First-principles data

Within r2SCAN+rVV10, YbIn(110) [Pm-3m] on a TiO2(101) [I4_1/amd] substrate is found to have a shortest distance across of 2.16 Å and an interface dipole of -1.39 eV.